Calculated properties

At the r2SCAN meta-GGA level, Mo₂BeB in Amm2 shows a net magnetic moment μ of 0.00 μB per atom.

At the HSE06 hybrid DFT level, MgSb₄Se₇ in P3̄m1 shows a calculated direct gap Eg^dir of 0.50 eV and a calculated Eg^SOC of 0.37 eV.

At the HSE06 with spin-orbit coupling where it matters level, Ag₂Te₄O₁₁ in P1̄ shows an electron band mass of 1.03 m_e.

According to r2SCAN meta-GGA, TlGaSe₂ in I4/mcm has a heat of formation of -0.68 eV atom⁻¹.

At the r2SCAN meta-GGA level, Zr2Ti2Co2Al5 in P2/m shows a B0 of 117 GPa.

According to r2SCAN meta-GGA, α-Mg₂V₂O₇ in P2₁/c has a B0 of 102 GPa.

According to HSE06 hybrid DFT, Cd₂Zn₂TeSe₃ in C2 has a volume per atom of 27.4 Å3/atom.

According to r2SCAN+rVV10, ZrW₂O₈ in P3̄m1 has a net magnetic moment μ of 0.00 μB per atom.